Q: What does AM05 give for monoclinic In$_2$GaB$_2$As$_5$ [Cm] (remark: doubtful: it includes the strain energy of another functional's geometry)?
A: The ΔE$_{mix}$ vs. Cm GaB$_4$As$_5$ and Cm GaIn$_4$As$_5$ is 169.7 meV/atom.